{"formula": "initially bare β-Si3N4(10-10), then modified (2 N replaced by 3 O: 6.0 per nm²)", "case": "recoil ejection of SiO3 from the surface, kick along the outward normal to the group SiO3 as a whole with ligands that it shared with its neighbours, which has 1 Si-O and 3 O-Si bonds to the surface and whose Si lies 2.42 Å below the highest atom, 1.32 nm² cell at 0 K, one trajectory after a recoil of 29.67 eV, the departing fragment being the kicked atoms with any ligands that hung on them, less any that have broken away", "xc": "r2SCAN molecular dynamics", "restoring force on the departing fragment at 6.35 fs [eV/Å]": 11.90, "restoring force on the departing fragment at 13.17 fs [eV/Å]": 11.00, "restoring force on the departing fragment at 20.13 fs [eV/Å]": 8.94, "restoring force on the departing fragment at 29.11 fs [eV/Å]": 7.21, "restoring force on the departing fragment at 39.53 fs [eV/Å]": 7.44, "restoring force on the departing fragment at 53.08 fs [eV/Å]": 6.80}
{"formula": "α-quartz SiO₂(0001), geminal silanol density 9.7 nm⁻², OH-to-F conversion 6.3 nm⁻²", "case": "recoil ejection of SiF2 from the surface, single-trajectory MD, 17.77 eV recoil of the whole SiF₂ group along the outward surface normal, 2 Si-O bonds to the surface, Si 1.28 Å below the highest atom, 1.44 nm² cell, 0 K, departing fragment including ligands taken along by the kicked atoms and excluding any that broke off", "xc": "r2SCAN molecular dynamics", "remark": "may be off, as the trajectory didn't conserve energy well", "restoring force on the departing fragment at 278.23 fs [eV/Å]": 0.60, "restoring force on the departing fragment at 344.23 fs [eV/Å]": 0.76}
{"formula": "amorphous HfO2 with 6.7 OH per nm², then modified (added HCl: 3.3 per nm²)", "case": "recoil ejection of HfCl(OH2) from the surface, kick along the outward normal to the group fragment of 1 Hf, 1 Cl, 1 O and 2 H as a whole, which has 5 Hf-O bonds to the surface and whose Hf lies 2.37 Å below the highest atom, 1.19 nm² cell at 0 K, one trajectory after a recoil of 11.6 eV, the departing fragment being the kicked atoms with any ligands that hung on them, less any that have broken away", "xc": "r2SCAN molecular dynamics", "remark": "may be off, as the trajectory didn't conserve energy well; a learned potential made the glass", "restoring force on the departing fragment at 283.3 fs [eV/Å]": 1.79, "restoring force on the departing fragment at 380.8 fs [eV/Å]": 1.12, "restoring force on the departing fragment at 430.3 fs [eV/Å]": -0.36}
{"formula": "clean Si(100)-p(2×2) buckled-dimer surface after addition of 10.2 Br atoms per nm²", "case": "recoil ejection of Br from the surface, kick along the outward normal to the Br atom, which has 1 Br-Si bond to the surface and is outermost, 1.18 nm² cell at 0 K, one trajectory after a recoil of 3.014 eV, the departing fragment being the kicked atoms with any ligands that hung on them, less any that have broken away", "xc": "r2SCAN molecular dynamics", "restoring force on the departing fragment at 375.07 fs [eV/Å]": 1.31}